Simulation summary

zircon-type HfSiO₄, migration of the iron interstitial, path: the lowest for long-range travel along one line, charge +3
functional: HSE
remark: the supercell may bias an open shell's anisotropy; not checked against measurements
lowest principal value of the saddle's elastic dipole less the ground state's orientation average (positive if it expands the crystal): -2.4 eV
middle principal value of the saddle's elastic dipole less the ground state's orientation average (positive if it expands the crystal): 1.5 eV
highest principal value of the saddle's elastic dipole less the ground state's orientation average (positive if it expands the crystal): 3.9 eV

BN (F-43m), Au migration by the interstitial mechanism, path: the lowest for long-range travel, charge +1
functional: GGA-PBEsol
remark: not checked against measurements
lowest principal value of the saddle's elastic dipole less the ground state's orientation average (positive if it expands the crystal): -21.4 eV
middle principal value of the saddle's elastic dipole less the ground state's orientation average (positive if it expands the crystal): 7.1 eV
highest principal value of the saddle's elastic dipole less the ground state's orientation average (positive if it expands the crystal): 32.9 eV

rocksalt MgO, migration of the gold interstitial, path: the lowest for long-range travel, charge +1
functional: r²SCAN
remark: not checked against measurements
lowest principal value of the saddle's elastic dipole less the ground state's orientation average (positive if it expands the crystal): -3.0 eV
middle principal value of the saddle's elastic dipole less the ground state's orientation average (positive if it expands the crystal): 1.0 eV
highest principal value of the saddle's elastic dipole less the ground state's orientation average (positive if it expands the crystal): 3.4 eV

theta-Al2O3 (C2/m), Cr migration by the interstitial mechanism, path: the lowest for long-range travel along one line, charge 0
functional: HSE
remark: a rival form or path lies close; the supercell may bias an open shell's anisotropy; not checked against measurements
lowest principal value of the saddle's elastic dipole less the ground state's orientation average (positive if it expands the crystal): -1.9 eV
middle principal value of the saddle's elastic dipole less the ground state's orientation average (positive if it expands the crystal): -0.5 eV
highest principal value of the saddle's elastic dipole less the ground state's orientation average (positive if it expands the crystal): 1.1 eV

rock-salt TiN (Fm-3m), Ni migration by the vacancy mechanism, path: the lowest for long-range travel, on Ti's site, paired with a vacancy of Ti
functional: GGA-PBEsol
remark: not checked against measurements
lowest principal value of the saddle's elastic dipole less the ground state's orientation average (positive if it expands the crystal): -0.1 eV
middle principal value of the saddle's elastic dipole less the ground state's orientation average (positive if it expands the crystal): 9.0 eV
highest principal value of the saddle's elastic dipole less the ground state's orientation average (positive if it expands the crystal): 19.8 eV

Si₂N₂O (Cmc2₁), migration of the palladium interstitial, path: the lowest for long-range travel along one line, charge 0
functional: DD-r2SCAN
remark: not checked against measurements
lowest principal value of the saddle's elastic dipole less the ground state's orientation average (positive if it expands the crystal): 0.6 eV
middle principal value of the saddle's elastic dipole less the ground state's orientation average (positive if it expands the crystal): 3.5 eV
highest principal value of the saddle's elastic dipole less the ground state's orientation average (positive if it expands the crystal): 6.7 eV